DFT results

Compound & Symmetry & Functional & E_f [eV per atom] \\
\hline
orthorhombic GdScSi2 & Amm2 & DFT (PBE) & -0.79 \\